DFT results

MnMo2O7 (R-3), temperature: 800 / PET-OMat, by heating in classical dynamics / lowest temperature at which the thermally averaged structure changes symmetry on heating in MD with a foundation-model potential 275 K
monoclinic La1 O12 Ta3 W1 (Pm, no. 6), temperature: 1200 / PET-MAD, by heating in classical dynamics / lowest temperature at which the thermally averaged structure changes symmetry on heating in MD with a foundation-model potential 338 K
tetragonal Ba5 Bi2 Tl1 (I4/mcm, no. 140), temperature: 400 / PET-MAD, by heating in classical dynamics / lowest temperature at which the thermally averaged structure changes symmetry on heating in MD with a foundation-model potential 100 K
Mn2CrF6 (P21), temperature: 800 / PET-OMat, by heating in classical dynamics / lowest temperature at which the thermally averaged structure changes symmetry on heating in MD with a foundation-model potential 650 K